Within HSEsol, Ba2O4Sn (Pnma) (at 6 GPa) is found to have a theoretical minimum direct band gap of 4.472 eV.

Within LDA, CdSnO2 (P4mm) (at 1 GPa) is found to have a theoretical minimum direct band gap of 0.941 eV.